Simulation summary

bare Pt(111) surface, ordered monolayer of the phosphonic acid C6H7O3P (R-PO(OH)2 → RPO3H* + ½ H2, R = phenyl) by optB88-vdW on rev-vdW-DF2 geometries (remark: this kind of calculation missed its lab check; at one density or more, includes a rearrangement of the surface) -> packing density with the lowest energy per molecule (out of 3.75, 4.28 and 5) 5.00 molecules/nm²
hydroxylated anatase TiO₂ (001) facet with 4.7 singly coordinated OH groups per nm², N atom (bonded to 2 C, and to Ti of the surface) of intact adsorbed imidazole, adsorbate coverage of 0.78 per nm² by r2SCAN ΔSCF on r2SCAN+rVV10 geometries (remark: the real surface's full reconstruction is left out) -> core-level N 1s binding energy (from the vacuum level of the adsorbate-free surface, calibrated to one measured line) 405.00 eV